- monoclinic Br5 K2 Na3 (C2/m, No. 12): DFT (PBEsol) formation energy -1.72 eV per atom